HSE06 predicts that Te substituting for I in NaH4O2I in P-1 (1 in 6) has a ΔE_sub of 2.35 eV.

r2SCAN predicts that Ge replacing Al (Ge_Al) (next to 8 Al and 4 Zr) in Al5 Ti2 Zr1 in I4/mmm, no. 139 (1/25 substitution) has a ΔE_sub of 0.18 eV.